| Formula | Method | Remark | Site-to-site jump frequency per path along the easiest direction at 25 °C [s⁻¹] | Site-to-site jump frequency per path along the easiest direction at 100 °C [s⁻¹] | Site-to-site jump frequency per path along the easiest direction at 250 °C [s⁻¹] | Site-to-site jump frequency per path along the easiest direction at 400 °C [s⁻¹] |
|---|---|---|---|---|---|---|
| isolated Pt adatom on one pseudomorphic Pt layer grown on Ru(0001) | transition-state theory on r²SCAN+rVV10 | not checked against measurements; the added element's arrangement is assumed | 1e+09 | 4.5e+09 | 2.4e+10 | 6e+10 |
| a single Mo adatom on two layers of pseudomorphic Co on Cu(100) | transition-state theory on PBEsol | not checked against measurements; functionals disagree on its spin; the added element's arrangement is assumed | 14 | 2300 | 810000 | 2.1e+07 |